Computed values

When Sn on Si's site next to interstitial H in α-quartz SiO2 in P3221 (charge 0, spin 1/2, about C1 symmetry, nucleus: O with 1 Si at 1.59 Å and 1 Sn at 1.94 Å, 1.94 Å from the atom with the most spin) is calculated with r²SCAN on HSE06 geometries, the ¹⁷O quadrupolar coupling constant CQ is -4.95 MHz and the atomic spin population (Voronoi partitioning) is 0.113 electrons.